[r²SCAN ΔSCF] amorphous Ga-Zn mixed oxide with a molar Ga-to-Zn ratio of 5:1, O atom (of a hydroxyl; neighbours Ga at 1.91 Å (which has 5 O), Zn at 1.91 Å (4 O); H at 0.977 Å; 0.98 Å from the defect) at interstitial H (charge -1; as a hydroxyl; nearest metals Ga at 2.3 Å, Zn at 2.4 Å, Ga at 2.6 Å, Ga at 3.1 Å and Zn at 3.2 Å) (remark: a learned potential made the glass; metals trap two of the electrons; without the cell's charged background, about 0.2 eV higher per unit of positive charge): O 1s core-level binding energy shift relative to the O average in the defect-free film = 0.85 eV
[r²SCAN on r²SCAN+rVV10 geometries] reduced-density amorphous SiO2, reaction Si-O + NH3 → Si-NH2 + H-O of one molecule with one Si-O bond, single site chosen for a low-energy TS and product: bond length 1.63 Å, Si under attack bound to 4 O, departing O bound to 2 Si with a bond angle of 160° (remark: not checked against measurements; the glass is a bond-switching model): relative energy ΔE of the reactant complex (free gas + empty glass = 0) = -0.65 eV